First-principles data

r2SCAN gives MgCdBe2Te4 [P3m1, no. 156] a K0 of 46 GPa. PBEsol predicts that Sr4SeTe3 [Cmmm] has a K0 of 38 GPa.